DFT results

Calculations on Na2AgSb (space group Cmcm) (temperature: 600, bands: hse06, carriers: electrons, doping: 19) with strained cells' levels (r2SCAN, without spin-orbit coupling) yield a CBM deformation potential E_def of 1.7 eV.
Calculations on Re₃TcRu₂B₉ (space group P3m1, no. 156) with r2SCAN yield a formation enthalpy of -0.4 eV atom⁻¹.
Calculations on ordered LiIn₀.₅Al₀.₅ (space group F4̄3m, no. 216) with r2SCAN yield an intermediate principal plasma energy normalized to the largest of 1, a flat-surface solar absorptance of 41 %, a visible light transmittance of a film 10 nm thick of 10 %, a plasmonic FOM (−Re ε/Im ε) at 250 nm of 2.54, a reflectance (250 nm) of 79 % and a polarization contrast in reflectance at 250 nm of 0 points.
With r2SCAN+U, we obtain for Ni₂CrVO₆ (space group R3, no. 146) a modulus of elasticity in shear of 88 GPa and an E-modulus of 228 GPa.
Calculations on LaAl₂N₃ (space group Cmc2₁, no. 36) with r2SCAN yield an electronic contribution to the dielectric constant from r2SCAN of 5.68.
Calculations on Na₂AgPO₄ (space group Pmn2₁, no. 31) with G0W0@r2SCAN yield an electron energy at the onset of rapid impact ionization from G0W0 of 11.0 eV, a calculated G0W0 band gap used for the impact ionization rates of 4.96 eV, a hole energy at the onset of rapid impact ionization from G₀W₀ of 18.9 eV and a hot-electron lifetime 15 eV above the conduction band edge (G0W0) of 2.91 fs.
Calculations on TcMnB2 (space group I41md) with r2SCAN, from the Fermi surface yield a mean free-carrier plasma frequency ωpl of 3.50 eV.
With r2SCAN, we obtain for RbBaTiTaO₆ (space group R3m, no. 160) a ρ of 6.89 g/cm3, a decomposition energy (negative if stable) of 31 meV atom⁻¹ and an E_coh per atom of 6.36 eV atom⁻¹.